First-principles data

The (112) surface of PtBa2Sb2 (C2/m, monoclinic) was studied in r²SCAN+rVV10, where its workfunction equals 3.63 eV.
The (114) surface of Cu4La3Si4 (Immm, orthorhombic) was studied in r²SCAN, where its E_surf equals 1.21 J m⁻².
CdAg2SiTeS3 (Cm, monoclinic) was studied in r²SCAN+rVV10, where its volumetric mass density equals 5.07 g/cm^3, its formation energy ΔE_cp relative to the most competing phases equals 79 meV/atom and its atomisation energy per atom equals 3.47 eV per atom.
Within DD-RSH-CAM with spin-orbit coupling, MgBa2Te3 (Pnma, orthorhombic) is found to have a calculated DD-RSH-CAM minimum direct gap minus fundamental gap of 0.00 eV.
Within r²SCAN+rVV10, BiLaOS2 (P4/nmm, tetragonal) is found to have a volumetric mass density of 6.26 g/cm^3, a formation energy ΔE_cp relative to the most competing phases of -5 meV/atom and an atomisation energy per atom of 5.14 eV per atom.
Nb3Ta4 (R-3m, rhombohedral) was studied in r²SCAN, where its volumetric mass density equals 13.19 g/cm^3, its formation energy ΔE_cp relative to the most competing phases equals 9 meV/atom, its atomisation energy per atom equals 7.30 eV per atom and its D(E_F) equals 1.26 per eV per atom.
TaRhO4 (I41md, tetragonal) was studied in PBEsol's bands and phonons, by Fröhlich's formula, where its Fröhlich parameter max(α_e, α_h) equals 2.1.
Within r²SCAN+rVV10, MnHg8As7P8 (Cm) is found to have a bulk modulus B of 33 GPa.